Computed values

Li4Sr3SnGeN6 (Cm) was studied in optB88-vdW, where its E_form equals -0.68 eV per atom.
Within RPA@r2SCAN, ZrRu3B (Pm-3m, no. 221) is found to have an E_form of -0.46 eV per atom.
V3Ni2 (I4/mmm, no. 139) was studied in LDA (remark: doubtful: it includes the strain energy of another functional's geometry), where its E_form equals -0.17 eV per atom.
Within PET-MAD-S 1.6 (machine-learned potential), Mo4Pt (R-3m, no. 166) is found to have an E_form of 0.02 eV per atom.
Within rVV10, NiGa2S4 (C2/m) is found to have an E_form of -0.67 eV per atom.
In3B2NAs4 (R3m, no. 160) was studied in r2SCAN, where its E_form equals 0.14 eV per atom.
Within r2SCAN, TaNb2N5 (Cmc21, no. 36) is found to have an E_form of -1.14 eV per atom.
Within HSE06, oP10-chromium tetraboride is found to have an E_form of -0.14 eV per atom.
Within vdW-DF3-opt1, RbAgTe (P63/mmc, no. 194) (remark: doubtful: it includes the strain energy of another functional's geometry) is found to have an E_form of -0.65 eV per atom.
orthorhombic CsPbBr3 (Pnma) was studied in optPBE-vdW, where its E_form equals -1.62 eV per atom.
CrGe2 (I4/mmm, no. 139) was studied in PBEsol, where its E_form equals -0.03 eV per atom.
Zn2C (P63/mmc, no. 194) was studied in LDA, where its E_form equals 1.01 eV per atom.
Within SevenNet-0 (machine-learned potential), BaAg2SnTe4 (I222, no. 23) is found to have an E_form of -0.60 eV per atom.
Within MS0, TiRh3 (P63/mmc, no. 194) (remark: doubtful: it includes the strain energy of another functional's geometry) is found to have an E_form of -0.69 eV per atom.
Cd4S3Se (I4/mmm) was studied in LDA (remark: doubtful: it includes the strain energy of another functional's geometry), where its E_form equals -0.54 eV per atom.
AgCuCdSnSe4 (I-4, no. 82) was studied in r2SCAN+rVV10, where its E_form equals -0.40 eV per atom.
ReAlB4 (P6/mmm, no. 191) was studied in rev-vdW-DF2 (remark: doubtful: it includes the strain energy of another functional's geometry), where its E_form equals 0.07 eV per atom.
Within MS1, Zr3SSe5 (P31m, no. 157) (remark: doubtful: it includes the strain energy of another functional's geometry) is found to have an E_form of -1.45 eV per atom.
Within RPA@r2SCAN, LiAlSn2O6 (R3, no. 146) is found to have an E_form of -2.34 eV per atom.
Within HSE06+D3(BJ), HBiS2 (C2/m) is found to have an E_form of -0.34 eV per atom.
LuNbO4 (lutetium niobate) (P2/c, no. 13) was studied in LDA (remark: doubtful: it includes the strain energy of another functional's geometry), where its E_form equals -3.55 eV per atom.
Within r2SCAN, BaAu2SnS2Se2 (C2, no. 5) is found to have an E_form of -0.86 eV per atom.
WVRh6 (P-6m2, no. 187) was studied in MACE-MPA-0 (machine-learned potential), where its E_form equals -0.33 eV per atom.
Within PET-OMat-S (machine-learned potential), B19 TiPd is found to have an E_form of -0.55 eV per atom.